First-principles data

With PW6B95-D3(BJ)//ωB97X-D3(BJ), we obtain for the product complex of the gas-phase reaction Al(CH3CH(CH3)O)(CH3)2 + Si(OH)(CH3)(OSiH3)2 → Al(OSi(CH3)(OSiH3)2)(CH3)2 + CH3CH(CH3)OH (singlet; second reactant: a molecular model of a silanol beside a methyl; surface modeled: a low-k organosilicate) (remark: not checked against measurements) an enthalpy relative to the separated reactants at 298 K of -147.9 kJ mol⁻¹. With HSE06+rVV10 on r²SCAN+rVV10 geometries, we obtain for Sn adatom on free-standing graphene with a divacancy (remark: not checked against measurements; a trap on the path costs more to leave; the highest hop lies on one face, not in the crossing; leaving the opening costs more) an energy barrier for passing through the monolayer from the landing site of 0.46 eV. With DFT-HSE06, we obtain for the C_Si-V_Si associate in diamond cubic Si (charge -1, spin 1/2, about Cs symmetry, nucleus: Si with 4 Si at 2.36 Å, 5.91 Å from the atom with the most spin, mean of 2 alike) (remark: the isotropic part lacks core polarization) an isotropic hyperfine constant a(²⁹Si) of -11.6 MHz and an anisotropic part b of the silicon-29 hyperfine interaction (where A∥ = a + 2b) of -1.94 MHz. With rev-vdW-DF2, we obtain for O2 adsorbed on the bare (100) facet of Cu (associative (non-dissociative) adsorption at 0.99 nm⁻²) (remark: the same calculation in r2SCAN+rVV10 missed its lab check) an adsorption energy E_ads (negative = exothermic) of -1.88 eV. With HSE06 (relaxed in HSE06), we obtain for the O2 interstitial in amorphous Ga-Zn oxide with a cation ratio of Ga:Zn = 1:1 (vs. gas-phase O2, Fermi level set to the CB edge, site by a void, relaxed structure for q = 0: triplet O2, zero metal coordination on each O) (remark: a learned potential made the glass; not checked against measurements, and a related check on crystals missed; without dispersion; one site in one model) a formation energy at charge 0 of 1.13 eV and a formation energy at charge -1 of 0.44 eV. With PW6B95-D3(BJ)//ωB97X-D3(BJ), we obtain for the reactant complex of the gas-phase insertion MoO2I2 + SiF2 → MoO2(SiF2I)I (singlet) (remark: not checked against measurements) an enthalpy relative to the separated reactants at 298 K of -37.3 kJ mol⁻¹. Calculations on the F_O-V_O associate in m-ZrO2 (charge -1, on the O site with 4 Zr at 2.15 to 2.27 Å and the O site with 3 Zr at 2.05 to 2.16 Å, atom: Zr with 5 O at 2.10 to 2.25 Å and 1 F at 2.23 Å, 2.0 Å from the defect) with r²SCAN ΔSCF (remark: such values missed their lab check, which had only other elements) yield a Zr 3d XPS chemical shift relative to the defect-free host of -2.58 eV, a Zr 3d BE shift due to initial-state effects, relative to the perfect lattice of -1.33 eV and a screening contribution to the Zr 3d binding-energy shift with respect to the pristine crystal of -1.25 eV. With transition-state theory on r²SCAN+rVV10, we obtain for the reaction O-H* + MoCp2H2 → O-MoH2(C5H5)* + CpH (MoCp2H2 = bis(cyclopentadienyl)dihydridomolybdenum) on model SiOCH: methylated a-SiO2, 2.8 Si-CH3 nm⁻², 1.4 OH nm⁻² (1.45 nm² supercell, gas pressure 10 Pa) (remark: this method missed its lab check on sticking probabilities; one patch of a glass that a learned potential made; the slab may have a lower form) a log10(net TOF / s⁻¹) at 150 °C, without competing reactions of -13.4, a log10(net TOF / s⁻¹) at 250 °C, without competing reactions of -11.2, a log10(net TOF / s⁻¹) at 350 °C, without competing reactions of -9.6 and a log10(net TOF / s⁻¹) at 450 °C, without competing reactions of -8.5. With PBE0-D3(BJ)/SMD//B3LYP-D4, we obtain for the aqueous process yielding ZrF3(OP(O)(OH)2) + Zr(OH)4 from H3PO4 + Zr(OH)3(OZrF3) (un-ionized molecules at 1 M in pure water, without explicit solvation) (remark: checked against only a few measurements) a Gibbs free energy of reaction at 25 °C of 3.2 kJ mol⁻¹. With optB88-vdW//rev-vdW-DF2, we obtain for an OH adsorbate layer on Si-terminated PtSi(011), indexed with b < a < c (surface cell area 1.58 nm²) (remark: not checked against measurements; the surface itself rearranges; may be far too high, as forms that rebuild the surface were set aside) an average formation energy per adsorbed species at 6.3 per square nanometre, relative to H2O and H2 in the gas phase of -1.37 eV and an average formation energy per adsorbed species at 11.4 per square nanometre, relative to H2O and H2 in the gas phase of -1.04 eV. Calculations on the reaction Si-H + H2O → Si-OH + H2 of one molecule with one Si-H bond in amorphous SiCN:H with a hydrogen content of 39 at.% (simulation cell Si36N22C28H54) (single representative site, d(Si–H) = 1.49 Å, attacked Si coordination: 1 H + 3 C, leaving H coordination: 1 Si) with PBE0-D3(BJ) on r²SCAN+rVV10 geometries (remark: the glass is a bond-switching model) yield a theoretical Γ-point band gap of the cell before the molecule is introduced of 5.46 eV, a theoretical Γ-point band gap of the supercell in the pre-reaction complex of 5.46 eV, a theoretical HOMO–LUMO gap of the transition-state cell at Γ of 5.42 eV and a theoretical E_g(Γ) of the product cell of 5.50 eV. Calculations on the gas-phase reaction HfCl3(OtBu) → HfCl2(OtBu) + Cl with PBE0-D3(BJ) yield an interatomic distance from hafnium to the chlorine atom of the leaving ligand in the reactant of 2.329 angstrom, a total Wiberg-Mayer bond index to the leaving ligand of 0.99, a relaxed force constant of the bond that breaks of 241 N/m, a total Bader charge of the departing ligand in the reactant complex of -0.65 e and a bond snapping energy (electronic, unrelaxed fragments) of 538 kJ mol⁻¹.